First-principles data

compound & functional & remark & surface reaction energy ΔE, each adsorbate in its own cell [eV] \\
\hline
reaction CH$_2$CHCCH* + O* → CHCHCCH* + OH* on the Ru(10$\bar{1}$5) surface & optB88-vdW//rev-vdW-DF2 & not checked against measurements & 0.27 \\